{"formula": "clean In0.5Ga0.5As(110)", "case": "C atom (bonded to O, and to Ga of the surface) of intact adsorbed CO, coverage = 0.69/nm2", "xc": "PBEsol ΔSCF on r2SCAN+rVV10 geometries", "remark": "not checked against measurements; the alloy is an ordered stand-in; less sure, as electrons probably drifted into a level that the hole pulls down", "E_B(C 1s) − E_B(C 1s, C bonded to O in CO gas) [eV]": -4.47}
{"formula": "α-cristobalite SiO2(101) with 4.9 single silanols per nm²", "case": "C atom (in C13H17HfO4; bonded to H, 2 C and Hf; C-C 1.48 to 1.54 Å, C-Hf 2.29 Å) of the adsorbed product of the step O-Hf(MeCp)2(OMe)* + O3 → O-Hf(MeCp)(OMe)(MeCpO3)* (earlier: Hf(MeCp)2Me(OMe) binds at O-H and loses Me as CH4), coverage 0.61 per nm²", "xc": "PBEsol ΔSCF on r2SCAN+rVV10 geometries", "remark": "not checked against measurements; the product may have lower forms", "core-level C 1s binding-energy shift (relative to C bonded to H, 2 C and Hf in gaseous Hf(MeCp)2Me(OMe), a mean over 4 such atoms) [eV]": -0.53}
{"formula": "bare AlN(10-10)", "case": "C atom (in C4H12NSi; bonded to 3 H and N; one of 2 alike) of reacted SiMe2(NMe2)2 (split into C4H12NSi (on Al and N) and C2H6N (on Al)), coverage 1.08 per nm²", "xc": "PBEsol ΔSCF on r2SCAN+rVV10 geometries", "remark": "not checked against measurements; other products may be lower", "C 1s CLS (ref.: C bonded to 3 H and 1 N in BDMADMS gas) [eV]": -0.09}
{"formula": "bare Mo(110)", "case": "C atom (bonded to H, 2 C and Ru; one of 4 alike) of intact adsorbed tricarbonyl(1,3-cyclohexadiene)ruthenium, coverage 0.89 per nm²", "xc": "r2SCAN ΔSCF on r2SCAN+rVV10 geometries", "remark": "not checked against measurements; a charge-transfer final state, so the main line may lie higher", "core-level C 1s binding-energy shift (relative to C bonded to H, 2 C and Ru in gaseous Ru(chd)(CO)3, a mean over 4 such atoms, after adding the adsorbate-free surface's work function) [eV]": -1.87, "final-state (screening) part of the C 1s shift (relative to C bonded to H, 2 C and Ru in gaseous Ru(chd)(CO)3, a mean over 4 such atoms, after adding the adsorbate-free surface's work function) [eV]": -2.25}
{"formula": "fluorine-passivated Si(100)-2×1 surface with a single F on every dimer atom", "case": "C atom (bonded to 3 H and N; C-N 1.47 Å; one of 2 alike) of intact adsorbed Zr(NMe2)4, coverage = 0.85/nm2", "xc": "PBEsol ΔSCF on r2SCAN+rVV10 geometries", "remark": "not checked against measurements; at best metastable, as a reacted form is lower", "C 1s chemical shift relative to C bonded to 3 H and N in gaseous tetrakis(dimethylamido)zirconium, averaged over 8 such atoms [eV]": 0.54}
{"formula": "clean Ta(110) surface", "case": "C atom (in C2H5Al; bonded to 3 H and Al) of reacted AlMe2Cl (split into C2H5Al (on Ta), H (on Ta) and Cl (on Ta)), coverage = 0.81/nm2", "xc": "r2SCAN ΔSCF on r2SCAN+rVV10 geometries", "remark": "not checked against measurements; other products may be lower; a charge-transfer final state, so the main line may lie higher", "C 1s CLS (reference: C bonded to 3 H and Al in AlMe2Cl gas, WF of the adsorbate-free surface added) [eV]": -1.50, "final-state (screening) part of the C 1s shift (relative to C bonded to 3 H and Al in gaseous AlMe2Cl, after adding the adsorbate-free surface's work function) [eV]": -2.00}
{"formula": "clean W(110) surface", "case": "C atom (in C5H5; bonded to H and 2 C, and to W of the surface; C-C 1.47 to 1.48 Å, C-surface W 2.36 Å; one of 2 alike) of the adsorbed product of the step CoCp2 → Co(C5H5)* + C5H5*, coverage = 0.88/nm2", "xc": "PBEsol ΔSCF on r2SCAN+rVV10 geometries", "remark": "not checked against measurements; the product may have lower forms", "work-function-corrected C 1s binding energy shift vs. C with 4 bonded H neighbours in CH4 vapour (Φ of the adsorbate-free surface added) [eV]": -1.57}
{"formula": "clean amorphous Al2O3", "case": "C atom (bonded to H and 2 C; C-C 1.39 Å) of intact adsorbed pyridine, coverage = 0.90/nm2", "xc": "r2SCAN ΔSCF on r2SCAN+rVV10 geometries", "remark": "not checked against measurements; one small patch, and a learned potential made the glass; a bond of the surface opens; less sure, as electrons probably drifted into a level that the hole pulls down", "core-level C 1s binding-energy shift (relative to C bonded to H and 2 C in gaseous pyridine, 1.39 and 1.39 Å from its heavy neighbours) [eV]": 1.40, "final-state (screening) part of the C 1s shift (relative to C bonded to H and 2 C in gaseous pyridine, 1.39 and 1.39 Å from its heavy neighbours) [eV]": -0.86}